{"compound": "RbNbSe3", "space_group": "Cmc21", "method": "SevenNet-l3i5 (machine-learned potential)", "remark": "without LO-TO splitting", "highest optical phonon frequency at Γ [cm-1]": 297}
{"compound": "La5YO9", "space_group": "P31m", "method": "PBEsol", "remark": "without LO-TO splitting", "highest optical phonon frequency at Γ [cm-1]": 521}
{"compound": "As2Ga5N3", "space_group": "R3m, no. 160", "method": "SOGGA", "frequency of the lowest Γ-point optical mode (negative values denote imaginary frequencies) [cm-1]": 37.01}
{"compound": "CaZr2TeO8", "space_group": "Cmmm", "system": "-3% biaxial strain in the (001) plane", "method": "HSE06", "remark": "without LO-TO splitting", "highest optical phonon frequency at Γ [cm-1]": 869}
{"compound": "CsF8P2Rb", "space_group": "C2, no. 5", "method": "r2SCAN", "CBM effective mass [m_0]": 1.39}
{"compound": "BeSe3Te2Zn4", "space_group": "Imm2, no. 44", "system": "under uniaxial strain of -1.5% in the [010] direction", "method": "r2SCAN", "unit-cell parameter a [Å]": 4.066, "cell length b [Å]": 4.014, "length of lattice vector c [Å]": 28.98, "density [g/cm^3]": 5.355, "average nearest-neighbor distance [Å]": 2.460, "min. Zn–1NN distance [Å]": 2.455}
{"compound": "O3-LiMoO2", "system": "under 4 GPa", "method": "vdW-DF3-opt1", "V/N [Å^3/atom]": 9}
{"compound": "hafnium zirconium tin selenide HfZrSnSe6", "space_group": "P312, no. 149", "method": "rVV10", "V/N [Å^3/atom]": 27}